According to PBEsol on HSE06 geometries, a complex of an aluminum-for-silicon substitution and a nitrogen vacancy defect (Al_Si–Vac_N) in Si₂N₂O [Cmc2₁] (charge -1, spin 1/2, about C1 symmetry) has a total net spin on aluminum atoms of 0.10 electrons, a total net spin on nitrogen atoms of 0.19 electrons, a total net spin on oxygen atoms of 0.08 electrons and a total net spin on silicon atoms of 0.63 electrons. At the PBEsol + Boltzmann transport with a constant mean free path level, Mg₅In₂ [Ibam] (r2SCAN structure, axes c < a < b) (remark: not checked against measurements) shows an orbital contribution to the transverse MR ratio (3-axis avg., B·λ = 100 T·nm) of 5.4 %, an orbital contribution to the transverse MR ratio (3-axis avg., B·λ = 1000 T·nm) of 87 %, a longitudinal orbital MR ratio [ρ(B) − ρ(0)]/ρ(0) at Bℓ = 100 T nm, three-axis mean of 2.9 % and a longitudinal orbital MR ratio [ρ(B) − ρ(0)]/ρ(0) at Bℓ = 1000 T nm, three-axis mean of 31 %.